First-principles data

r²SCAN with HSE06 band edges run on a-SiO₂ gate dielectric on InₓAl₁₋ₓN (x = 0.25) (0001) (remark: a learned potential made the glass; doubtful; this method missed its lab check) finished: photoemission threshold = 6.48 eV
r²SCAN with dielectric-dependent hybrid r²SCAN band edges run on epitaxial ZrO₂ gate dielectric on Si(001), with 2 added O atoms (remark: doubtful; this method failed its lab check) finished: photoemission threshold = 1.65 eV